Simulation summary

compound	space group	theory	formation energy per atom [eV/atom]
La6Au2N	P2_1/c, no. 14	DFT (r2SCAN)	-0.8